Simulation summary

[r2SCAN] TeO2 (tellurium(IV) oxide) [P-1, #2]: C24 = -7.3 GPa, C25 = 7.5 GPa, C26 = 4.7 GPa, C34 = 3.4 GPa, C35 = 15.0 GPa, C36 = 8.1 GPa
[r2SCAN+rVV10] La4SnBiSe2 [P2/m]: C44 = 48.9 GPa, C55 = 48.9 GPa, C66 = 36.9 GPa, C15 = -22.5 GPa, C25 = 18.5 GPa, C35 = 1.1 GPa
[r2SCAN] La2 O9 Si3 [C2/m, #12]: C11 = 357 GPa, C12 = 127 GPa, C13 = 128 GPa, C22 = 300 GPa, C23 = 104 GPa, C33 = 210 GPa
[r2SCAN] Co2 Ge1 N1 Sr1 [Cmcm, #63]: C44 = 59.4 GPa, C55 = 91.2 GPa, C66 = 71.6 GPa
[r2SCAN+U+rVV10] Mn(H2PO4)2·4H2O [P-1]: C24 = -0.6 GPa, C25 = 3.4 GPa, C26 = 7.4 GPa, C34 = -2.4 GPa, C35 = 2.2 GPa, C36 = -1.6 GPa
[r2SCAN] Y5HfP6 (yttrium hafnium phosphide) [C2/m, #12]: C44 = 85.7 GPa, C55 = 84.9 GPa, C66 = 70.6 GPa, C15 = -20.4 GPa, C25 = 21.2 GPa, C35 = 0.2 GPa
[r2SCAN+U] Cr1 Mg1 O6 Si2 [C2/c, #15]: C44 = 80.7 GPa, C55 = 71.1 GPa, C66 = 32.9 GPa, C15 = 33.6 GPa, C25 = 13.7 GPa, C35 = 9.6 GPa
[r2SCAN+rVV10] Ba3CaTe4 (barium calcium telluride) [P2/c, #13]: C46 = 10.7 GPa
[r2SCAN] CaPd4Ga6 [P-6m2]: C11 = 143 GPa, C12 = 94.4 GPa, C13 = 94.0 GPa, C33 = 150 GPa, C44 = 31.8 GPa
[r2SCAN] BaMgInGe2 (barium magnesium indium germanide) [I-4m2, #119]: C11 = 97.0 GPa, C12 = 21.0 GPa, C13 = 33.1 GPa, C33 = 66.3 GPa, C44 = 22.1 GPa, C66 = 32.4 GPa
[r2SCAN+U+rVV10] CaMn5Cl12 (calcium manganese chloride) [C2/m, #12]: C44 = 6.4 GPa, C55 = 6.4 GPa, C66 = 21.7 GPa, C15 = 1.4 GPa, C25 = -1.4 GPa, C35 = 0.0 GPa
[r2SCAN] CaPd3P (calcium palladium phosphide) [Aea2, #41]: C44 = 16.4 GPa, C55 = 21.0 GPa, C66 = 38.2 GPa
[r2SCAN+rVV10] Ca2LaAgSe4 (calcium lanthanum silver selenide) [P2/m, #10]: C46 = 5.1 GPa
[r2SCAN] MgZnO2 [R-3m]: C11 = 329 GPa, C12 = 112 GPa, C13 = 97.4 GPa, C33 = 341 GPa, C44 = 75.6 GPa, C14 = -27.7 GPa
[r2SCAN+U] NiPt2F8 [C2/m]: C44 = 10.3 GPa, C55 = 12.7 GPa, C66 = 20.1 GPa, C15 = -20.4 GPa, C25 = 1.7 GPa, C35 = -8.6 GPa
[r2SCAN+rVV10] Cs1 H1 Te1 [Amm2, #38]: C11 = 25.8 GPa, C12 = 3.5 GPa, C13 = 3.8 GPa, C22 = 25.0 GPa, C23 = 15.2 GPa, C33 = 25.5 GPa